First-principles data

| Compound | Case | Theory | Remark | Free-surface segregation energy of a solute from a substitutional site in bulk Cu to the TiN fracture surface (negative if bound) [eV] |
|---|---|---|---|---|
| silicon at the coincidence-lattice interface between the (001) faces of Cu and TiN | one solute atom per 0.83 nm², matched at 13:9 surface cells, rotated by 33.7°, TiN strained by 1.5% and 1.5% | r2SCAN | not checked against measurements; an idealized interface, with no sites tried inside the TiN | 0.93 |